| formula | symmetry | case | method | remark | result |
|---|---|---|---|---|---|
| amorphous In-Ga-Zn-O (In:Ga:Zn = 1:2:1) | - | O atom (neighbours Ga at 1.85 Å (which has 5 O), Ga at 1.86 Å (4 O), Zn at 1.90 Å (4 O)), sample 4, generated by quenching, no defect introduced, smeared by 1 eV, energy axis anchored to the peak position measured for ZnO | LAK with a full core hole on r2SCAN geometries | such values missed their lab check; a learned potential made the glass | O K-edge absorption onset at a cross section of 0.25 Mb 532.65 eV; O K-edge XAS centroid (528–548 eV) 539.06 eV; 1st peak energy in O K-XANES (of 3 peaks) 535.3 eV; O K-edge XAS peak position (peak 2 of 3) 537.9 eV; O K-edge photoabsorption peak location (no. 3 of 3) 540.5 eV |
| one Ca atom on free-standing monolayer h-BN with a 21.8° tilt boundary of pentagons and heptagons, with B-B bonds | - | where it lands from above | r2SCAN+rVV10 | - | Bader effective charge of Ca, positive for electron loss 0.76 e; Hirshfeld magnetic moment of Ca 0.64 μB; total spin moment of the cell 0 μB; shortest Ca–N distance d_min 2.59 angstrom; shortest Ca–B distance d_min 2.72 angstrom |
| wurtzite-type GaN with calcium substituted on 8.33% and tantalum on 4.17% of the cation sites | - | zero external stress, random alloy modelled by one Ga42Ca4Ta2N48 SQS, no domain walls | PBEsol | not checked against measurements | e33 0.97 C/m2; e31 -0.42 C/m2; e15 -0.29 C/m2; effective piezoelectric stress coefficient e31,f of a clamped film -0.76 C/m2 |
| a free-standing (010) film of 6 cation layers cut from polar orthorhombic (Pca21) Hf0.5Zr0.5O2 | - | polar axis c, Hf and Zr in alternate planes, with 2 × (O added as a peroxide) on each face per 27 Å² cell | HSE06 on r2SCAN+rVV10 geometries | this method missed its lab check; the k-mesh can miss a band edge | ionisation potential from the bulk valence band maximum averaged over the two faces 10.32 eV |
| polar orthorhombic (Pca21) ZrO2 with Ce on 12.5% of the cation sites, with the dopants filling adjacent cation planes in turn, normal to the polar phase's a axis | - | stress-free, Zr28Ce4O64 cell, uniform polarization reversal through the tetragonal structure | PBEsol | the same calculation in r2SCAN+rVV10 missed its lab check; real films switch at far lower fields | intrinsic coercive field from the maximum slope of the switching path, forward 6.9 MV/cm; intrinsic Ec from the steepest slope of the path (backward) 7.0 MV/cm |
| amorphous oxide of Ga and Zn in the atomic ratio 1:2 | - | O atom (bonded to 1 Ga and 3 Zn; 3.26 Å from the defect) at an O vacancy holding two H (charge +2; as one H on metal and a hydroxyl; the missing O was bonded to 2 Ga and 1 Zn; nearest metals Ga at 1.8 Å, Ga at 1.9 Å, Zn at 2.3 Å, Zn at 2.7 Å and Zn at 3.6 Å) | LAK on r2SCAN geometries | such values missed their lab check; a learned potential made the glass | electric quadrupole coupling constant C_Q of the O-17 nucleus 1.69 MHz |
| α-cristobalite SiO2(101) with OSiMe3 and OH coverages of 2.4 and 2.4 nm⁻² | - | O atom (in C2HF3O2; bonded to C, and to Si of the surface) of reacted CF3COOH (turned into C3H4F3O2 (with CH3 from the slab, on Si)), coverage 0.61 × 10¹⁴ cm⁻² | r2SCAN+rVV10 | one of several forms of this termination; other products may be lower | oxygen–carbon bond length 1.40 angstrom; length of the O-Si bond to the substrate 1.66 angstrom; height along the surface normal, measured from the adsorbate-free slab's topmost heavy atom -1.1 angstrom |
| TiRu | #221 | Mo diffusing by the vacancy mechanism, substitutional on the Ru site, paired with V_Ru | optB86b-vdW on r2SCAN geometries | not checked against measurements; an upper bound; activation energies built on it missed their lab check | migration barrier in all three dimensions 4.13 eV; highest transition-state energy among the impurity hops, referenced to the ground-state impurity–vacancy complex 3.82 eV |
| AlRu | #221 | freestanding 0.78-nm-thick (111)-oriented thin film, 9-layer slab, Al-terminated on both sides | PBEsol on rescaled r2SCAN geometries | - | DOS at EF 0.542 states/(eV atom) |
| neutral Be atom interacting with a neutral Al atom in vacuum | - | lowest-energy state found, with respect to the isolated atoms | scalar-relativistic CCSD(T) | not checked against measurements | interatomic potential at 0.6 Å 107.8 eV; interatomic potential at 0.7 Å 67.22 eV; interatomic potential at 0.8 Å 44.62 eV; interatomic potential at 0.9 Å 31.26 eV; interatomic potential at 1 Å 22.73 eV; interatomic potential at 1.1 Å 16.78 eV |
| Ga(CH3)3 adsorbed on the clean AlN(10-10) surface | - | intact molecule, surface coverage 1.08 nm^-2 | HSE06-D3//r2SCAN+rVV10 | not checked against measurements; partly dissociated, with a bond stretched by over 18%; at best metastable, as a reacted form is lower in r2SCAN+rVV10 | adsorption energy (negative if bound) -2.28 eV |
| bare TiN(100) | - | reaction AlHMe2 → C2H6Al* + H* (by C-H scission, on the surface's metal atoms; AlHMe2 = hydridodimethylaluminium), 1.16 nm² cell | r2SCAN+rVV10 | not checked against measurements | reaction energy to the adsorbed products, relative to the separated reactants -1.52 eV |
| bulk SiGe (F-43m) in which 3.7% of the germanium sites are occupied by boron (impurity density 8.7×10²⁰ cm⁻³) | - | chemically ordered alloy, periodic neutral impurities, r2SCAN lattice of the undoped host, spin-orbit coupling neglected | HSE06 on r2SCAN geometries | not checked against measurements | EV − EF 0.328 eV; conduction band minimum relative to the Fermi level 1.370 eV |
| Ti2CN | #141 | Si diffusing by the vacancy mechanism, atomically ordered alloy, impurity substituting for titanium and paired with a vacant titanium site | r2SCAN | not checked against measurements | solute–vacancy binding enthalpy at 0 K (positive when the pair is bound) 0.37 eV |
| H abstraction from adsorbed SiH3OC(CF3)(CHC(CF3)(O)), giving SiH2OC(CF3)(CHC(CF3)(O))* + H*, on Rh(211) | - | - | r2SCAN+rVV10//rev-vdW-DF2 | not checked against measurements; the slab's lower magnetic state isn't used | energy change of the surface reaction, each species adsorbed on its own -1.90 eV |
| a-Si3N4 with 4.3 NH2/nm² and 4.3 NH/nm² | - | reaction Ru(tmm)(CO)3 → Ru(tmm)(CO)2* + CO (Ru(tmm)(CO)3 = tricarbonyl(trimethylenemethane)ruthenium), 1.16 nm² supercell | rev-vdW-DF2//r2SCAN+rVV10 | not checked against measurements; its edge-sharing tetrahedra may be unusually reactive; one patch of a glass that a learned potential made; the slab has a lower form | reaction energy to the adsorbed products, relative to the separated reactants 0.30 eV; net reaction energy with reactants and products at infinite separation 0.50 eV; gaseous product desorption energy 0.20 eV |